First-principles data

## single Nb atom on freestanding 1T-HfS2 monolayer with one S vacancy in the top S layer
RPBE on r2SCAN+rVV10 geometries results
remark: not checked against measurements
penetration barrier from above, relative to the landing site: 2.12 eV
Ea for penetration of the sheet from below, from the landing site: 2.52 eV

## single Cr adatom on suspended single-layer 1H-MoS2 containing one S vacancy in its upper face, at 4% biaxial tension
RPBE on r2SCAN+rVV10 geometries results
remark: not checked against measurements; the top is a crossing of two electronic states; assumes that the spin changes freely
penetration barrier from above, relative to the landing site: 2.62 eV
Ea for penetration of the sheet from below, from the landing site: 1.69 eV

## one Hf atom on free-standing monolayer 1H-MoS2 with O in place of both S atoms of one column
RPBE on r2SCAN+rVV10 geometries results
remark: not checked against measurements; the atom pulls one of the sheet's from its place
through-plane migration barrier across the sheet from the landing site: 3.63 eV

## one sulfur atom on suspended defect-free monolayer 1H-WSe2
rev-vdW-DF2 on r2SCAN+rVV10 geometries results
remark: r2SCAN+rVV10 missed the one such barrier measured; bonds of the sheet break open; the guest pulls one of the sheet's atoms from its place; a trap on the path costs more to leave; the atom probably desorbs more easily than it passes; partly strain, at r2SCAN+rVV10's lattice constant
through-sheet diffusion barrier measured from the landing position: 3.78 eV